Simulation summary

[revTPSS] Al5P2As2Sb [Imm2], at 6 GPa: calculated band gap = 0.71 eV
[PBEsol] AuSiAs [R3m]: calculated band gap = 0.45 eV
[HSE06] tetragonal BaMgSe₄Ti [P4/nbm, No. 125]: calculated band gap = 2.86 eV
[HSE06] La3SnO2 [Fmmm]: calculated band gap = 0.00 eV
[HSE06] orthorhombic Nb₂Ta [Cmcm, No. 63]: calculated band gap = 0.00 eV
[r2SCAN] Sr2ZnAsBi [P21/m], on the lattice of Sr2ZnPBi: calculated band gap = 0.53 eV
[DD-r2SCANH] tetragonal As₄Cd₂GeSi [I-4, No. 82], external pressure of 3 GPa: calculated band gap = 1.24 eV
[HSE06] AlSb [F-43m], -0.75% biaxial strain in the (110) plane: calculated band gap = 1.69 eV [experiment: unstrained AlSb (zincblende, F-43m): band gap = 1.58 eV (300 K)]
[HSEsol] orthorhombic AlAu₄Ti [Cmmm, No. 65]: calculated band gap = 0.00 eV
[GW (G0W0 from r2SCAN)] orthorhombic Al₄GaN₅ [Immm, No. 71], external pressure of 3 GPa: calculated band gap = 5.02 eV
[HSE06] monoclinic CdS₂Sn [C2/m, No. 12], (001) plane strained biaxially by +1.2%: calculated band gap = 0.32 eV
[HSE06] orthorhombic AlAsS₃Sc₃ [Immm, No. 71]: calculated band gap = 0.00 eV
[PBEsol] niobium gallium carbide MAX phase [P6₃/mmc, No. 194], (10-10) plane strained biaxially by +2.4%: calculated band gap = 0.00 eV
[DD-RSH-CAM] tetragonal KLiO₄S [I-4, No. 82], at the lattice parameters of LiAgSO₄: calculated band gap = 11.25 eV
[optB86b-vdW] CdPb3S3Se [R3m], on the lattice of MgPb3S3Se: calculated band gap = 0.43 eV
[HSE06] orthorhombic CSi₅ [Imm2, No. 44] (remark: doubtful): calculated band gap = 0.24 eV
[HSE06] rhombohedral K₃SeTaTe₃ [R3m, No. 160], +2.4% uniaxial strain parallel to [1-100]: calculated band gap = 2.04 eV
[HSE06] cubic NbO (niobium monoxide) [Pm-3m, No. 221], biaxially strained by +3% in the (110) plane, cell otherwise fixed: calculated band gap = 0.00 eV [experiment: unstrained NbO (NaCl type, Pm-3m): band gap = 0 eV (a metal, no gap)]
[HSE06] monoclinic Al₄N₃P [Cm, No. 8], +0.75% [010]/[100] shear strain: calculated band gap = 1.20 eV
[HSE06] WCo8 [I4/mmm]: calculated band gap = 0.00 eV
[PBEsol] hexagonal CuLa₃Se₇Si [P6₃, No. 173]: calculated band gap = 1.39 eV
[HSE06] trigonal HfO₆Pt₂ [P-31m, No. 162]: calculated band gap = 3.23 eV
[LDA] orthorhombic Mo₂SbSn₃ [Fmm2, No. 42]: calculated band gap = 0.00 eV
[r2SCAN] SrAl2S4 [I422], on the lattice of BaAl2S4: calculated band gap = 4.18 eV